First-principles data

K2SiAs2 (space group Ibam) was studied in HSE06, where its theoretical bandgap energy equals 1.71 eV.
Within r²SCAN, RbBiF4 (space group Cmc21) is found to have a ΔHf of -2.72 eV per atom.
PtO (space group P42/mmc) was studied in r²SCAN+rVV10, where its ΔHf equals -0.41 eV per atom. As measured, PtO (P42/mmc) has a formation enthalpy of -71.2 kJ/mol (298 K).
Within HSE06, SrTi(BO3)2 (space group R-3) is found to have a static relative permittivity of 14.3.